Computed values

1. Mg3Zn2SSe4 in No. 5: r2SCAN B0 58 GPa
2. CdGaAsSe in No. 160: PET-OMat-S (machine-learned potential) B0 49 GPa
3. FeNi6 in I4/mmm: EAM (force field) B0 212 GPa
4. HfTi2Pt2NiAl3 in No. 38: r2SCAN B0 167 GPa